Pb2Cu(BO3)2 (P21/c): calculated and measured properties

### Density
| source | value | notes |
|---|---|---|
| r²SCAN | 7.09 g/cm³ | calculated |
| r2SCAN+U | 7.08 g/cm³ | calculated |
| experiment | 7.172 g/cm³ | X-ray density |